Computed values

Li$_{11}$Mg$_2$Ga$_5$Al$_6$O$_{24}$ (#12) by G0W0 from r²SCAN (with r²SCAN's spin-orbit coupling added) -> smallest direct bandgap in single-shot GW (G₀W₀) with spin–orbit effects 8.11 eV, computed direct QP gap minus fundamental QP gap (G_0W_0, SOC included) 0.00 eV
BeIn$_2$SiO$_6$ (#5) by G0W0 from r²SCAN (with r²SCAN's spin-orbit coupling added) -> smallest direct bandgap in single-shot GW (G₀W₀) with spin–orbit effects 4.86 eV, computed direct QP gap minus fundamental QP gap (G_0W_0, SOC included) 0.23 eV
MgCdS$_2$ (#115) by G0W0 from r²SCAN (with r²SCAN's spin-orbit coupling added) -> smallest direct bandgap in single-shot GW (G₀W₀) with spin–orbit effects 3.73 eV, computed direct QP gap minus fundamental QP gap (G_0W_0, SOC included) 0.00 eV
Sr$_3$Ga$_3$Ge$_2$SbO$_{14}$ (#150) by G0W0 from r²SCAN (with r²SCAN's spin-orbit coupling added) -> smallest direct bandgap in single-shot GW (G₀W₀) with spin–orbit effects 5.97 eV, computed direct QP gap minus fundamental QP gap (G_0W_0, SOC included) 0.08 eV
Li2TaNbO4 (P-6m2) by G0W0 from r²SCAN (with r²SCAN's spin-orbit coupling added) -> smallest direct bandgap in single-shot GW (G₀W₀) with spin–orbit effects 2.26 eV, computed direct QP gap minus fundamental QP gap (G_0W_0, SOC included) 0.00 eV
Mg$_4$PoSe$_3$ (#31) by G0W0 from r²SCAN (with r²SCAN's spin-orbit coupling added) -> smallest direct bandgap in single-shot GW (G₀W₀) with spin–orbit effects 3.40 eV, computed direct QP gap minus fundamental QP gap (G_0W_0, SOC included) 0.00 eV
Hf$_3$Ni$_4$Sb$_4$ (#121) by G0W0 from r²SCAN (with r²SCAN's spin-orbit coupling added) -> smallest direct bandgap in single-shot GW (G₀W₀) with spin–orbit effects 1.30 eV, computed direct QP gap minus fundamental QP gap (G_0W_0, SOC included) 0.28 eV
Ba4SnAs4 (P42/nmc) by G0W0 from r²SCAN (with r²SCAN's spin-orbit coupling added) -> smallest direct bandgap in single-shot GW (G₀W₀) with spin–orbit effects 1.02 eV, computed direct QP gap minus fundamental QP gap (G_0W_0, SOC included) 0.00 eV
Na$_2$SnO$_3$ (#15) by G0W0 from r²SCAN (with r²SCAN's spin-orbit coupling added) -> smallest direct bandgap in single-shot GW (G₀W₀) with spin–orbit effects 5.34 eV, computed direct QP gap minus fundamental QP gap (G_0W_0, SOC included) 0.07 eV
CdInAsS (#160) by G0W0 from r²SCAN (with r²SCAN's spin-orbit coupling added) -> smallest direct bandgap in single-shot GW (G₀W₀) with spin–orbit effects 0.91 eV, computed direct QP gap minus fundamental QP gap (G_0W_0, SOC included) 0.00 eV
K$_2$Sr$_8$Te$_9$ (#166) by G0W0 from r²SCAN (with r²SCAN's spin-orbit coupling added) -> smallest direct bandgap in single-shot GW (G₀W₀) with spin–orbit effects 3.68 eV, computed direct QP gap minus fundamental QP gap (G_0W_0, SOC included) 0.57 eV
IrSiAsP (P21/c) by G0W0 from r²SCAN (with r²SCAN's spin-orbit coupling added) -> smallest direct bandgap in single-shot GW (G₀W₀) with spin–orbit effects 1.58 eV, computed direct QP gap minus fundamental QP gap (G_0W_0, SOC included) 0.12 eV